AlN(101̄0) fully covered with Al-OH and N-H groups (one OH per top Al, one H per top N), W atom (in F6W; bonded to 6 F, and to O of the surface) of reacted WF6 (turned into F6OW (with O from the slab, on Al)), areal coverage of 1.08 per square nanometer; HSE06 ΔSCF on r²SCAN+rVV10 geometries (remark: its lab check passed, but had no case like this; the surface is metastable, as it has a lower form; its calibration, in a metal, may not carry over; other products may be lower; less sure, as electrons probably drifted into a level that the hole pulls down; functionals disagree widely; less sure for a transition metal in a compound); core-level W 4f7/2 binding energy (from the vacuum level of the adsorbate-free surface, calibrated to one measured line) 42.65 eV
Ta2N in P-31m, S migration by the interstitial mechanism, at rest S takes a site of N and pushes that atom out, in the slowest direction, along [001]; r²SCAN + harmonic transition-state theory (remark: not checked against measurements; the lowest interstitial has a host atom off its site, which may take a high barrier to reach; in the undisturbed crystal it would dissolve less, bind to vacancies more strongly and perhaps move faster; one saddle of the network is mostly a move of host atoms, with an assumed prefactor; most of the impurity would be trapped at vacancies, so a measured diffusivity would be lower; reaching this path from the most stable site may cost more); log10 of the diffusivity in m²/s (100 °C) -48.0; log10 of the diffusivity in m²/s (400 °C) -29.4; log10 of the diffusivity in m²/s (800 °C) -20.8; activation energy of diffusion (Arrhenius slope at 400 °C) 3.08 eV; log10 of the diffusion prefactor D0 in m²/s (400 °C) -6.3
titanium interstitial in amorphous La₂O₃, E_F = E_g/2 above the VBM; r²SCAN (remark: not checked against measurements; a learned potential made the glass); most stable charge state 4 e
amorphous Ga2O3, reaction Ga-O + NH3 → Ga-NH2 + H-O of one molecule with one Ga-O bond, at one 1.88 Å bond picked as typical, with the attacked Ga bonded to 4 O, and the leaving O to 3 Ga at angles of 123° and 136° to the bond; PBE0-D3(BJ) on r²SCAN+rVV10 geometries (remark: a learned potential made the glass); calculated gap of the cell at Γ (before the molecule comes) 4.52 eV; calculated gap of the cell at Γ (with the molecule beside it, before it reacts) 4.49 eV
3C-SiC, substitutional Te on the Si site next to a vacancy on the Si sublattice (TeSi–VSi), in the lowest-energy configuration along its migration path; HSE (remark: a rival form or path lies close; not checked against measurements); relaxation volume (charge +1, Fermi level at the valence band top) -2.1 Å³; relaxation volume (charge +1, Fermi level at the conduction band bottom) -2.5 Å³
Zn2SnO4 in P4122, W on Sn's site; r²SCAN; Bader charge of the W atom (defect charge +2) 3.11 e
hydroxylated monoclinic HfO2(-111), with 2.3 terminal OH and 2.3 bridging OH per nm², O atom (bonded to C; O-C 1.14 Å; one of 2 alike) of intact adsorbed Cr(CO)6, coverage 0.76 per nm²; HSE06 ΔSCF on r²SCAN+rVV10 geometries (remark: not checked against measurements; a bond of the surface opens; less sure, as electrons probably drifted into a level that the hole pulls down); core-level O 1s binding-energy shift (relative to O bonded to C in gaseous Cr(CO)6) -1.37 eV
aqueous [Cu(C5HF6O2)(H2O)4]⁺, octahedral, doublet, ligand bound by 2 carbonyl O; ligand, in any protonation state: hexafluoroacetylacetonate; ωB97M-V/SMD//B3LYP-D4 with 12 explicit outer waters; total intrinsic atomic orbital charge on the outer waters 0.43 e